Simulation summary

CoP2O7 in No. 5, sulfur at the oxygen position (site 1 of 4), 1 out of 21 / GAM / net spin moment of the cell: 13 μB / largest spin moment on one atom: 3.055 μB
CsKAs2P in Fmmm, S substituting for As, 1 in 12 / PBEsol (remark: doubtful: the moment doesn't fit the electron count, so bands are partly filled on this k-mesh) / net spin moment of the cell: 0.778 μB / largest spin moment on one atom: 0.078 μB
Ni2VPO7 in No. 8, gold at the nickel position, 1 out of 6 / HSE06 (remark: doubtful: two programs disagree under PBEsol) / net spin moment of the cell: 11 μB
FeAsO4 in P-1, Co substituting for Fe, 1 in 10 / r2SCAN+rVV10 / net spin moment of the cell: 1 μB / largest spin moment on one atom: 3.946 μB
Cu2SiS3 in No. 36, vanadium at the silicon position, 1 out of 6 / PBEsol / net spin moment of the cell: 1 μB / largest spin moment on one atom: 0.922 μB
VMo2TaS8 in No. 25, neutral molybdenum vacancy (site 1 of 2), simulation box of 24 atoms / HSE06+D3(BJ) / net spin moment of the cell: 0.002 μB / largest spin moment on one atom: 0.587 μB
Al2Ge2O7 in No. 11, antimony at the germanium position (site 1 of 2), 1 out of 8 / vdW-DF / net spin moment of the cell: 1 μB / largest spin moment on one atom: 0.324 μB
MnBiVO5 in No. 2, molybdenum at the vanadium position, 1 out of 4 / optB86b-vdW+U / net spin moment of the cell: 0.999 μB / largest spin moment on one atom: 4.616 μB